compound  symmetry  case  method  remark  ionization energy [eV]
InGaAl2P4(100) surface  I-42m  thickness t = 13.9 Å  HSE06  -  5.81
Li2CaAg2As2(10-11) surface  R-3m  thickness t = 7.5 Å  r2SCAN  -  3.54
ZrSe2I2  -  Hf_Zr center in a sheet, doped with 16.7% hafnium  TASK  -  6.08
ZnWO4 (zinc tungstate)  P2_1/c  (001) facet, thickness t = 5.1 Å  vdW-DF3-opt1  -  7.38
ordered Hg0.75Zn0.25S(010) surface  Cm  thickness t = 8.1 Å  HSE06  -  6.26
BiSO3F  P21/m  (010) surface, 3.5 Å film  PBEsol  -  6.16
AcZn2VN4(100) surface  I-42m  thickness t = 13.4 Å  HSE06  -  5.62
SnGe5S6  -  2D sheet  WC  doubtful  4.74
Sn2PtS4Se2  Cm  sheet, 2 layers  r2SCAN-L  doubtful  6.12
LiTlCl4  C2/m  2D sheet, 2L  LDA  -  8.03
WMoSSe3  P21/m  sheet, 1 layer  LDA  doubtful  5.77
Sr3PbTe4  P4/mmm  (110) surface, 16.4 Å film  LDA  -  4.72